Computed values

Formula; Space group; Method; Result
In₅Mg₆Sr₃; Immm; r²SCAN; "⟨V_Bader⟩(Sr) 21.8 Å^3; ⟨V_Bader⟩(Mg) 10.8 Å^3; ⟨V_Bader⟩(In) 50.5 Å^3"
LuGdS₃; Cmcm; r²SCAN; "⟨V_Bader⟩(Gd) 16.7 Å^3; ⟨V_Bader⟩(Lu) 13.5 Å^3; ⟨V_Bader⟩(S) 27.1 Å^3"
Pb₂CaRa₃O₆; P3̄m1; r²SCAN; "⟨V_Bader⟩(Ra) 28.6 Å^3; ⟨V_Bader⟩(Ca) 11.2 Å^3; ⟨V_Bader⟩(Pb) 27.5 Å^3; ⟨V_Bader⟩(O) 15.9 Å^3"
PdAg2Au6; C2/m; r²SCAN; "⟨V_Bader⟩(Pd) 16.2 Å^3; ⟨V_Bader⟩(Ag) 15.7 Å^3; ⟨V_Bader⟩(Au) 18.6 Å^3"
perovskite praseodymium scandate; -; r²SCAN; "⟨V_Bader⟩(Pr) 17.0 Å^3; ⟨V_Bader⟩(Sc) 8.1 Å^3; ⟨V_Bader⟩(O) 13.6 Å^3"
In₅TlS₈; Cm; r²SCAN; "⟨V_Bader⟩(Tl) 32.6 Å^3; ⟨V_Bader⟩(In) 15.9 Å^3; ⟨V_Bader⟩(S) 28.1 Å^3"
Ir₃Ni; I4/mmm; r²SCAN; "⟨V_Bader⟩(Ni) 9.4 Å^3; ⟨V_Bader⟩(Ir) 14.8 Å^3"
Al₄CuSc₅; P4/mmm; r²SCAN; "⟨V_Bader⟩(Sc) 12.5 Å^3; ⟨V_Bader⟩(Cu) 21.6 Å^3; ⟨V_Bader⟩(Al) 26.2 Å^3"
MoBaO₃; Cm; r²SCAN+U; "⟨V_Bader⟩(Ba) 22.9 Å^3; ⟨V_Bader⟩(Mo) 10.1 Å^3; ⟨V_Bader⟩(O) 13.3 Å^3"
Pd₆Fe₂Nb; C2/m; r²SCAN; "⟨V_Bader⟩(Nb) 12.8 Å^3; ⟨V_Bader⟩(Fe) 11.2 Å^3; ⟨V_Bader⟩(Pd) 16.1 Å^3"
Zr2CuZn3; P63/mmc; r²SCAN; "⟨V_Bader⟩(Zr) 16.7 Å^3; ⟨V_Bader⟩(Cu) 16.0 Å^3; ⟨V_Bader⟩(Zn) 15.9 Å^3"
Sr₃TeSe₂; Immm; r²SCAN+rVV10; "⟨V_Bader⟩(Sr) 19.9 Å^3; ⟨V_Bader⟩(Te) 50.1 Å^3; ⟨V_Bader⟩(Se) 42.8 Å^3"